DFT results

Within LAK on r²SCAN geometries, an O atom (bonded to 2 In and 1 Ga; to 1 In and 1 Ga without the defect; 3.52 Å from the defect) at an O vacancy (charge +2; the missing O was bonded to 2 In, 1 Ga and 1 Zn; nearest metals In at 2.3 Å, Zn at 2.4 Å, In at 2.4 Å, Ga at 2.7 Å and Zn at 3.2 Å) in amorphous InGaZnO4 quenched at 3 K/ps (remark: such values missed their lab check; a learned potential made the glass) is found to have a nuclear quadrupole coupling constant C_Q of ¹⁷O of 5.45 MHz.
Within transition-state theory on rev-vdW-DF2//r²SCAN+rVV10, the reaction Si-H* + Ru(PhEt)(Et-chd) → Si-Ru(Et-chd)(PhEt·H)* (Ru(PhEt)(Et-chd) = (1-ethyl-1,4-cyclohexadiene)(ethylbenzene)ruthenium) on Si(100)-(2×1), with one H on each dimer atom (1.18 nm² cell, gas at 10 Pa) (remark: this method missed its lab check on sticking probabilities; a higher saddle may lie on the way; a lower path may exist; crowded by its periodic images; the path runs on past a lower product; the product can fall back, so it assumes a further step that takes 1 s; with estimated vibrations) is found to have a log10 of net reaction events per site per second at 150 °C, disregarding competing reactions of -19.9, a log10 of net reaction events per site per second at 250 °C, disregarding competing reactions of -19.4, a log10 of net reaction events per site per second at 350 °C, disregarding competing reactions of -19.0 and a log10 of net reaction events per site per second at 450 °C, disregarding competing reactions of -18.7.
Within rev-vdW-DF2//r²SCAN+rVV10, the reaction HfCp(NMe2)3 → C11H22HfN3* + H* (by C-H scission; HfCp(NMe2)3 = (cyclopentadienyl)tris(dimethylamido)hafnium) at a full inhibitor layer of trichloro(propyl)silane (bound by Si(nPr)Cl3 → SiC3H7* + 3 Cl*; 1.3 per nm²), less one molecule per cell, on bare W(110) (1.48 nm² cell) (remark: not checked against measurements; the inhibitors move aside, over an unknown barrier) is found to have a final-state energy with products adsorbed, relative to reactants at infinite separation of -3.65 eV.
Within DFT (PBEsol), wurtzite Ga0.75Sc0.25N with Y on 2.08% of the cation sites (stress-free, one quasi-random Ga35Sc12YN48 cell, single domain) (remark: not checked against measurements) is found to have an elastic tensor component C11 of 279 GPa, an elastic tensor component C12 of 134 GPa, an elastic tensor component C13 of 116 GPa, an elastic tensor component C33 of 245 GPa and an elastic tensor component C44 of 73 GPa.
the elementary step SiH2N(CH3)2* + * → SiHN(CH3)2* + H* on Mo(321) was studied in harmonic transition-state theory on rev-vdW-DF2 (remark: this method missed its lab check on barriers), where its base-10 logarithm of the forward reaction rate constant in s⁻¹ at 200 °C equals 12.5, its base-10 logarithm of the forward reaction rate constant in s⁻¹ at 300 °C equals 12.7, its base-10 logarithm of the forward reaction rate constant in s⁻¹ at 400 °C equals 12.8 and its log10(k_rev/s⁻¹) at 300 °C, per site at unit coverages equals 7.5.
Within r²SCAN-D4//PBE0-D3(BJ), the gas-phase reaction Ge(NEtMe)4 → Ge(NEtMe)3 + NEtMe (remark: not checked against measurements) is found to have a DH_298 (bond dissociation enthalpy) of 262.3 kJ/mol.
Within r²SCAN+rVV10, a free-standing (111) film of 5 cation layers cut from monoclinic (P21/c) HfO2 (with 4 HF taken up on each face per 49 Å² cell) (remark: not checked against measurements; sensitive to the arrangement of H) is found to have an abs. face-to-face vacuum-level offset of 0.00 eV and a Δ(E_vac − E_VBM) relative to the bare film (bulk VBM, mean of the two faces) of 0.48 eV.
Within r²SCAN ΔSCF on r²SCAN+rVV10 geometries, a surface Ti atom (bonded to 3 O, and to 2 F of the adsorbate; 1.0 Å above the adsorbate-free surface's top heavy atom) beside reacted F2 (split into 2 × F (on Ti)) on fully oxygen-covered TiN(111), with the O adatoms extending the N sublattice and a third of them carrying H (1.08 nm⁻² coverage) (remark: its lab check passed, but had no case like this; an idealized termination; other products may be lower) is found to have a Ti 2p3/2 chemical shift referenced to the substrate's own Ti 2p3/2 line of 1.76 eV, an initial-state contribution to the Ti 2p3/2 core-level shift relative to the substrate peak of 1.75 eV and a final-state (screening) contribution to the Ti 2p3/2 binding energy shift from the substrate line of 0.01 eV.
Within optB88-vdW//rev-vdW-DF2, Cl* + H2O* → OH* + HCl* on Al-terminated RuAl(100) (remark: not checked against measurements) is found to have a ΔE_rxn (species adsorbed separately) of 0.85 eV.
gaseous RuOBr3 (name: tribromooxoruthenium) was studied in CCSD(T)//ωB97X-D3(BJ) (remark: not checked against measurements), where its IE_v equals 9.39 eV, its adiabatic IE equals 9.26 eV, its E(neutral) − E(anion) with both at the neutral equilibrium geometry equals 3.49 eV, its AEA equals 3.88 eV and its vertical detachment energy of the anion equals 3.98 eV.
SiH3F adsorbed on Si/Ti-terminated Ti5Si3(0001) was studied in rev-vdW-DF2 (remark: this method missed its lab check; the program warned about an electronic state), where its energy of adsorption (negative = exothermic) equals -2.54 eV and its energy of formation from HF(g), SiH4(g) and H2(g) equals -3.64 eV.
Within harmonic transition-state theory on optB88-vdW//rev-vdW-DF2, the formation of cyclo[CH2CH2CH2CH2CH]* and H* from cyclo[CH2CH2CH2CH2CH2]* on the Si termination of tetragonal MoSi2(112) (remark: the same calculation in rev-vdW-DF2 missed its lab check on barriers) is found to have a base-10 logarithm of the forward reaction rate constant in s⁻¹ at 200 °C of -1.3, a base-10 logarithm of the forward reaction rate constant in s⁻¹ at 300 °C of 1.0, a base-10 logarithm of the forward reaction rate constant in s⁻¹ at 400 °C of 2.6, a log10(k_rev/s⁻¹) at 300 °C, per site at unit coverages of -5.4 and a log10 of the reactive sticking coefficient at 300 °C of -10.4.